First-principles data

We ran r²SCAN on HSE06 geometries on a beryllium–vacancy defect pair (Be(B)–Va(N)) in cubic BN (F-43m, cubic) (charge +1, spin 1/2, about C3v symmetry, nucleus: B with 4 N at 1.55 to 1.57 Å, 2.57 Å from the atom with the most spin, mean of 3 alike, the higher in isotropic coupling's size of 2 such) (remark: the sign means little, as η is near 1) and found that its CQ(¹¹B) is 0.27 MHz.